Calculated properties

With r2SCAN molecular dynamics, we obtain for the recoil ejection of HfF4 from the surface of fluorinated monoclinic HfO2(001) with 7.6 bridging F per nm², then modified by replacing O with 2 F at 0.9 per nm² (kick along the outward normal to the group HfF4 as a whole with ligands that it shared with its neighbours, which has 3 Hf-O and 3 F-Hf bonds to the surface and whose Hf lies 1.70 Å below the highest atom, 1.06 nm² cell at 0 K, one trajectory after a recoil of 12.74 eV) (remark: may be off, as the trajectory didn't conserve energy well) an out-of-plane translational kinetic energy of the HfF4 group at time 193.33 fs of 2.00 eV and an out-of-plane translational kinetic energy of the HfF4 group at time 234.68 fs of 1.90 eV.